Computed values

Compound, Symmetry, Theory, Intraband plasma frequency [eV], Root mean square (RMS) electron velocity on the Fermi surface [×10⁵ m/s], Electrical resistivity times electron MFP [×10⁻¹⁶ Ω m²], Minimum plasma frequency [eV], ħω_p (max) [eV], ρ × λ (best axis) [×10⁻¹⁶ Ω m²]
tetragonal CaYZn2, P4/mmm, DFT (r2SCAN), 4.02, 5.42, 17.6, 3.33, 5.11, 11.8